| Formula | Symmetry | System | Theory | Remark | Result |
|---|---|---|---|---|---|
| ZrNb$_{3}$O$_{8}$ | Cmmm, #65 | - | PBEsol | doubtful: the average over energy may be far from the value at the Fermi level itself, and can even change the other way | electronic density of states near the Fermi level (within about 0.4 eV) 0.821 states/eV per atom |
| ScTaO4 | Pbcn | - | PBE | - | volume per atom 12 Å³/atom |
| Al$_{2}$GaInO$_{6}$ | R3, #146 | +2% biaxial strain in the (0001) plane, other dimensions held | SevenNet-l3i5+D3(BJ) (machine-learned potential) | - | strain energy E$_{s}$ 12.70 meV atom⁻¹; average in-plane stress (σ$_{xx}$ + σ$_{yy}$)/2 (tensile > 0) 9.818 GPa |
| Ga3P2As | Cc | - | PBEsol | - | volume per atom 21 Å³/atom |
| WTiZrN$_{3}$ | P3m1, #156 | - | PBE | - | electronic density of states near the Fermi level (within about 0.2 eV) 0.481 states/eV per atom |
| BeTeO4 | I-4 | - | r²SCAN | - | volume per atom 15 Å³/atom |
| NbTaLi$_{16}$P$_{8}$O | R3, #146 | +0.5% biaxial strain in the (0001) plane | HSE06@PBE | doubtful: the k-points may have missed a band edge, or a crossing of bands | theoretical band gap 2.5 eV |
| LiMnO2 | Pmmn | +1% biaxial strain in the (010) plane | r²SCAN | - | magnetization M 0.0 Bohr magnetons per atom |